Calculated properties

Q: What does RPBE//rev-vdW-DF2 give for CH3OH(ads) → CH3O(ads) + H(ads) on Ru(0001) at a CH2CHCHCH2 precoverage of 2.0 nm⁻² (1.02 nm² cell) (remark: the reactant is unbound in this method, so this means little)?
A: The activation barrier from the adsorbed reactant is 0.68 eV.

Q: What does rev-vdW-DF2 give for the reaction CNH2* → CNH* + H* on Mo/Si-terminated tetragonal MoSi2(110) (remark: this method missed its lab check)?
A: The activation barrier from the adsorbed reactant is 1.31 eV.

Q: What does r2SCAN+rVV10//rev-vdW-DF2 give for HCOOH(ads) → COOH(ads) + H(ads) on Rh(111) at a PF3 precoverage of 3.0 nm⁻² (1.01 nm² cell) (remark: the same calculation in rev-vdW-DF2 missed its lab check on clean surfaces' barriers; the slab's lower magnetic state isn't used)?
A: The activation barrier from the adsorbed reactant is 0.37 eV and the reverse activation barrier from the separately adsorbed products is 1.10 eV.

Task: estimate the r2SCAN+rVV10//rev-vdW-DF2 result for the step HF* → F* + H* on the Al-terminated RuAl(100) surface with a F precoverage of 14.9 nm⁻² (1.07 nm² cell) (remark: the same calculation in rev-vdW-DF2 missed its lab check on clean surfaces' barriers; the surface itself rearranges; the layer rearranges into a higher form than its reference, and a lower one may exist).
Answer: activation barrier from the adsorbed reactant 0.56 eV, reverse activation barrier from the separately adsorbed products 1.76 eV and energy of the transition state relative to the gas-phase reactant 0.19 eV